Calculated properties

[DFT (LDA)] ordered W0.5Mo0.5Se0.5Te1.5 (space group P3m1, trigonal), +1% biaxial (0001) strain at constant perpendicular cell length: hole mass (harmonic mean over directions) = 1.269 m_e